Calculated properties

At the r²SCAN level, an O atom (neighbours Zn at 2.01 Å (which has 4 O), In at 2.10 Å (5 O), In at 2.12 Å (3 O); 2.85 Å from the defect) at an O vacancy (charge +1; the missing O was bonded to 1 In and 2 Zn; nearest metals In at 1.4 Å, Zn at 2.5 Å, Zn at 2.8 Å, In at 3.0 Å and Zn at 3.2 Å) in In-Ga-Zn oxide (amorphous, 2:1:3 metal atomic ratio) (remark: not checked against measurements; a learned potential made the glass; this form is never the stable one in HSE06) shows an isotropic ¹⁷O hyperfine coupling of -67.0 MHz, a principal ¹⁷O hyperfine value (smallest in size) of -54.1 MHz, a principal ¹⁷O hyperfine value (middle in size) of -54.6 MHz and a principal ¹⁷O hyperfine value (largest in size) of -92.5 MHz.
At the HSE06 level, a Hf-site vacancy ($\mathrm{V_{Hf}}$) in HfZrO$_4$ (hafnium zirconium oxide) in No. 7 (polar orthorhombic phase, Hf and Zr in alternate (001) planes, charge -3, spin 1/2, about C1 symmetry, nucleus: Hf with 7 O at 2.04 to 2.26 Å, 3.21 Å from the atom with the most spin) (remark: this charge is never the stable one) shows a net spin on the atom (in its Voronoi cell) of -0.002 electrons and a net d spin on the atom (in its PAW sphere) of -0.002 electrons.
At the B2GP-PLYP-D3(BJ)//ωB97X-D3(BJ) level, the gas-phase dissociative ionization e⁻ + Mn(MeCp)(CO)3 → Mn(MeCp)(CO)2 + CO⁺ + 2 e⁻ (remark: this method's mean absolute error is over its lab check's limit; the double hybrid and the other functionals disagree; a ground state's spin is unsure; spin-contaminated) shows a thermochemical threshold energy at 0 K of 17.37 eV.
According to r²SCAN, an extra Mo atom in porous organosilicate glass (SiCOH) with two methyl groups to three Si (charge +2, mean over cells' lowest sites) (remark: the glass is a bond-switching model) has a Bader charge of Mo of 1.46 e and a net spin moment of 4 μB.
At the r²SCAN level, a free-standing 0.73 nm thick (11-20) film of TaN in P-6m2 (5 atomic layers, 300 K, current along [0001], by projection on atomic spheres) (remark: magnetic here, unlike the bulk, perhaps spuriously; functionals differ widely on its moments; very sensitive to the Fermi level) shows a share of the ballistic conductance (layer 1 from the top, Ta/N) of 30.9 %, a share of the ballistic conductance (layer 2 from the top, Ta/N) of 15.0 %, a share of the ballistic conductance (layer 3 from the top, Ta/N) of 8.6 %, a share of the ballistic conductance (layer 4 from the top, Ta/N) of 15.0 % and a share of the ballistic conductance (layer 5 from the top, Ta/N) of 30.5 %.
At the LAK ΔSCF on r²SCAN geometries level, an O atom (neighbours Ga at 1.92 Å (which has 5 O), In at 2.05 Å (5 O), In at 2.12 Å (6 O)) in In-Ga-Zn oxide (amorphous, 2:2:1 metal atomic ratio) (defect-free, melt-quenched sample 4) (remark: not checked against measurements; a learned potential made the glass) shows a core-level O 1s binding-energy shift (relative to its element's mean in the defect-free film) of -0.56 eV.
According to r²SCAN + transition-state theory with r²SCAN vibrations, Ti–Si vacancy pair in TiSi$_2$ (titanium silicide) in No. 63 (remark: this method missed its lab check on diffusion in compounds; a lower path may exist) has a log10 of the defect's own diffusion coefficient in cm²/s at 300 °C (along a) of -20.8.
At the transition-state theory on HSE06-D3(BJ)//r²SCAN+rVV10 level, bis(cyclopentadienyl)dimethylhafnium adsorbed on a full inhibitor layer of butanal (bound by butanal → C4H8O*; 0.9 per nm²) on amorphous Si$_3$N$_4$ with 4.3×10¹⁴ cm⁻² NH$_2$ and 4.3×10¹⁴ cm⁻² NH (surface cell area 1.16 nm²) (remark: not checked against measurements; one patch of a glass that a learned potential made; the slab has a lower form; with estimated vibrations) shows a Arrhenius activation energy of molecular desorption (250 °C) of 0.87 eV, a log10 of the rate constant of molecular desorption in s⁻¹ (150 °C) of 7.3, a log10 of the rate constant of molecular desorption in s⁻¹ (250 °C) of 9.4 and a log10 of the rate constant of molecular desorption in s⁻¹ (350 °C) of 10.7.
At the LAK on r²SCAN geometries level, a Zn atom (bonded to 4 O at 1.97 to 2.06 Å) in amorphous In-Ga-Zn oxide (In:Ga:Zn = 1:3:6) (defect-free, quenched sample 1) (remark: such values missed their lab check; a learned potential made the glass) shows a quadrupole coupling C_Q of ⁶⁷Zn of 22.9 MHz.
At the r²SCAN+rVV10 level, C2/m β-Ga$_2$O$_3$ as a free-standing (100) film of 6 cation layers (indexed on a 12.2 × 3.0 × 5.8 Å cell, 2×1 cell, with 1 × (O replaced by 2 Cl) on each face per 35 Å² cell) (remark: not checked against measurements) shows a mean bond length of Cl bound to 1 cation (at the surface) of 2.17 Å, a mean Bader charge of Cl bound to 1 cation (at the surface) of -0.59 e, a mean bond length of Cl bound to 3 cations (at the surface) of 2.53 Å, a mean Bader charge of Cl bound to 3 cations (at the surface) of -0.59 e, a mean bond length of O bound to 3 cations (at the surface) of 1.89 Å and a mean Bader charge of O bound to 3 cations (at the surface) of -1.27 e.
At the PBEsol on HSE06 geometries level, an O–vacancy defect pair ($\mathrm{O_{N}}$–$\mathrm{V_{N}}$) in sinoite (Si$_2$N$_2$O) (charge -1, spin 1/2, about C1 symmetry, nucleus: Si with 1 O at 1.68 Å, 2 N at 1.76 to 1.80 Å and 1 Si at 2.36 Å, 2.36 Å from the atom with the most spin) shows a net spin on the atom (in its Voronoi cell) of 0.201 electrons.
According to r²SCAN, an As dangling bond (backed by one Al, one Ga and one In) with added H near the interface of Al2O3 on As-terminated In0.5Ga0.5As(001) (1.1 Å into the In0.5Ga0.5As from interface 1, the upper As-terminated (001) face of In0.5Ga0.5As against Al2O3) (remark: one site in one model; a lower structure may be missing; not checked against measurements) has a binding energy (positive if bound) relative to interstitial H 9.1 Å into the In0.5Ga0.5As (Fermi level at the VBM of In0.5Ga0.5As) of 1.01 eV, a binding energy (positive if bound) relative to interstitial H 9.1 Å into the In0.5Ga0.5As (Fermi level at mid-gap of In0.5Ga0.5As) of 1.21 eV and a binding energy (positive if bound) relative to interstitial H 9.1 Å into the In0.5Ga0.5As (Fermi level at the CBM of In0.5Ga0.5As) of 1.40 eV.
According to HISS, H_i in low-density a-InGaZnO$_4$ (ρ = 5.24 g/cm³) (168-atom model no. 7) (remark: a learned potential made the glass; the activation energy is too high, to judge by measurements) has a long-range migration barrier from the deepest site (charge +1) of 1.64 eV.
According to LAK ΔSCF on r²SCAN geometries, an O atom (neighbours Ga at 1.84 Å (which has 4 O), Ga at 1.84 Å (4 O), In at 2.20 Å (6 O)) in In-Ga-Zn oxide (amorphous, 4:2:3 metal atomic ratio) (defect-free, melt-quenched sample 3) (remark: not checked against measurements; a learned potential made the glass) has a core-level O 1s binding-energy shift (relative to its element's mean in the defect-free film) of 0.36 eV.
At the ωB97M-V without VV10//ωB97X-D3(BJ) level, gaseous AuS (name: gold monosulfide) (remark: not checked against measurements) shows a mean static electronic polarizability of 8.18 Å³.
At the r²SCAN level, a Ga atom (neighbours O at 1.89, 1.90, 1.93 and 2.20 Å; H at 1.55 Å; nearest metal Ga at 2.69 Å; 1.55 Å from the defect) at an O vacancy holding one H (charge -1; as H on metal; the missing O was bonded to 3 Ga; nearest metals Ga at 2.1 Å, Ga at 2.2 Å, Ga at 2.3 Å, Ga at 3.1 Å and Ga at 3.7 Å) in amorphous indium gallium oxide with an atomic In:Ga ratio of 1:5 (remark: such values missed their lab check; a learned potential made the glass; metals trap two of the electrons, and in HSE06 such forms are almost never as stable as charge +1; includes a lasting rearrangement of the glass) shows a quadrupole coupling C_Q of ⁷¹Ga of -30.7 MHz and a field-gradient asymmetry η of 0.52.
According to transition-state theory with Eckart tunneling on r²SCAN-D4//ωB97X-D3(BJ), the protonolysis reaction NbCl$_5$(g) + N$_2$H$_4$(g) → Nb(NH$_2$NH)Cl$_4$(g) + HCl(g) (remark: the same calculation in ωB97M-V missed its lab check on rates; overstated, as the saddle lies below the reactants) has a log10 of the rate constant in cm³ molecule⁻¹ s⁻¹ (100 °C, high-pressure limit) of -12.5, a log10 of the rate constant in cm³ molecule⁻¹ s⁻¹ (200 °C, high-pressure limit) of -13.1, a log10 of the rate constant in cm³ molecule⁻¹ s⁻¹ (300 °C, high-pressure limit) of -13.5 and a log10 of the rate constant in cm³ molecule⁻¹ s⁻¹ (400 °C, high-pressure limit) of -13.7.
According to TASK, a near-interface oxygen vacancy in the a-HfO$_2$/a-In$_3$GaZn$_2$O$_8$ stack with 2 La substituted for 2 Hf next to the vacancy (within non-crystalline HfO$_2$, 0.1 Å from interface no. 1) (remark: one site in one model; one charge is only metastable; the same calculation in HSE06 missed its lab check) has a transition level above valence band of amorphous In3GaZn2O8 (+1/0) of -0.17 eV.
According to r²SCAN, RuSi in Pm-3m (in tension along [100], other stresses relaxed) has a true tensile stress (at 1% tensile strain) of 4.64 GPa, a true tensile stress (at 2.5% tensile strain) of 11.0 GPa, a true tensile stress (at 5% tensile strain) of 20.5 GPa and a true tensile stress (at 7.5% tensile strain) of 26.7 GPa.
According to LDA, Ce-doped antipolar orthorhombic Pbca Hf$_{0.5}$Zr$_{0.5}$O$_2$ with 9.38% of the cation sites occupied by Ce (zero stress, one Zr$_{15}$Hf$_{14}$Ce$_3$O$_{64}$ special quasirandom structure (SQS)) (remark: not checked against measurements) has an energy relative to the polar Pca21 phase of -9.8 meV per formula unit.
According to transition-state theory on optB88-vdW//r²SCAN+rVV10, HfCl4 adsorbed on a full inhibitor layer of aniline (bound by aniline + OH* → C6H6N* + H2O; 4.2 per nm²), less one molecule per cell, on a-HfO$_2$ (6.7 OH/nm²) (surface cell area 1.19 nm²) (remark: not checked against measurements; it binds more strongly between the inhibitors; one patch of a glass that a learned potential made; rates may be too high at low temperature; with estimated vibrations) has a Arrhenius activation energy of molecular desorption (250 °C) of 0.73 eV, a log10 of the rate constant of molecular desorption in s⁻¹ (150 °C) of 9.9, a log10 of the rate constant of molecular desorption in s⁻¹ (250 °C) of 11.5 and a log10 of the rate constant of molecular desorption in s⁻¹ (350 °C) of 12.7.
At the DD-PBE0 + transition-state theory with r²SCAN prefactors level, H_i in a-In-Zn-O (In:Zn = 1:5) (150-atom model no. 1) (remark: a learned potential made the glass; the activation energy is too high, to judge by measurements) shows an activation energy of the defect's diffusivity (charge +1, 100 to 400 °C) of 1.27 eV and a log10 of the diffusivity's Arrhenius prefactor in cm²/s (charge +1, 100 to 400 °C) of -0.8.
At the r²SCAN+rVV10 on r²SCAN geometries level, the recoil ejection of H3O from the surface of α-quartz SiO2(0001) with 9.7 geminal silanols per nm², then modified (added HCl: 4.2 per nm²) (kick along the outward normal to the group H3O as a whole, which has no covalent bonds to the surface and whose O is outermost, 1.44 nm² cell at 0 K) (remark: not checked against measurements; it's an ion on the surface but leaves neutral, so this includes moving an electron) shows a frozen-atom removal energy (to take neutral H3O far away with every atom frozen) of 6.58 eV.
At the LAK level, N_O in the TiN(001)–m-HfO$_2$(010)–TiN(001) capacitor stack with 3.7 surplus O per nm² (at interface 1, 2.1 Å away from the last atomic plane of the electrode, bonded to 2×Hf and 1×Ti, 9.4×10¹³ cm⁻²) (remark: one site in one model; only its sign was checked against measurements) shows a shift of the electron barrier (positive if the effective work function rises) of 0.10 eV.
At the LC-ωPBE-D3(BJ)/SMD//B3LYP-D4 with no outer waters level, the aqueous conversion of [SnF3(OH)(H2O)2] (octahedral, singlet) to [SnF3(OH)(H2O)3] (pentagonal bipyramidal, singlet) (mass-balanced with liquid-phase water) (remark: not checked against measurements) shows a standard Gibbs energy change at 25 °C of 37.1 kJ/mol.
According to CCSD(T)//ωB97X-D3(BJ), the gas-phase dissociative ionization e⁻ + SnMe3Br → SnMe2Br + CH3⁺ + 2 e⁻ (remark: not checked against measurements) has a thermochemical threshold energy at 0 K of 12.77 eV.
According to ωB97X-D3(BJ), gaseous ZnMe(SiH3)⁺ (doublet, cation of: methyl(silyl)zinc) has a zero-point energy of 1.595 eV.
According to LAK on r²SCAN geometries, an In atom (neighbours O at 2.13, 2.14, 2.17, 2.22, 2.26 and 2.27 Å; nearest metal In at 3.14 Å; 3.04 Å from the defect) at interstitial H (charge 0; as H on metal; nearest metals Zn at 1.9 Å, Zn at 2.8 Å, Zn at 3.0 Å, In at 3.0 Å and In at 3.1 Å) in amorphous indium zinc oxide with an atomic In:Zn ratio of 5:1 (remark: a learned potential made the glass; the isotropic part lacks core polarization; this form is never the stable one in HSE06) has an isotropic ¹¹⁵In hyperfine coupling of -49.2 MHz, a principal ¹¹⁵In hyperfine value (smallest in size) of -48.0 MHz, a principal ¹¹⁵In hyperfine value (middle in size) of -48.7 MHz and a principal ¹¹⁵In hyperfine value (largest in size) of -51.0 MHz.
According to ωB97M-V//ωB97X-D3(BJ), the gas-phase dissociation GaEtCl → GaCl + C2H5 (remark: not checked against measurements) has a bond dissociation energy at 0 K of 0.63 eV.
At the HSE06 on r²SCAN geometries level, a Zn atom (bonded to 4 O; 3.68 Å from the defect) at an O vacancy (charge 0; the missing O was bonded to 3 In; nearest metals In at 1.6 Å, In at 2.0 Å, In at 2.3 Å, In at 3.6 Å and In at 3.6 Å) in amorphous indium zinc oxide with an atomic In:Zn ratio of 2:1 (remark: such values missed their lab check; a learned potential made the glass; it may ionize in a larger cell) shows a quadrupole coupling C_Q of ⁶⁷Zn of 25.0 MHz.
At the PBE0-D3(BJ)//ωB97X-D3(BJ) level, the process Rh(O)H(g) + e⁻ → RhH(g) + O⁺(g) + 2e⁻ (remark: not checked against measurements) shows a thermochemical threshold energy at 0 K of 17.44 eV.
At the RPBE on r²SCAN geometries level, Co replacing N ($\mathrm{Co_{N}}$) in MoN (molybdenum nitride) in No. 62 (remark: not checked against measurements; the perfect host can distort, which makes this less sure) shows a solution energy (against bulk Co and N2) of 3.63 eV.